Simulation summary

triclinic ordered Hf₂Ta₀.₅Nb₀.₅Se₃Te₃ (#1) was studied in DFT (r2SCAN) (remark: doubtful: it includes the strain energy of another functional's geometry), where its energy relative to the composition-weighted average of Hf₂TaSe₃Te₃ and Hf₂NbSe₃Te₃ in their Cm forms equals -1.060 meV atom⁻¹.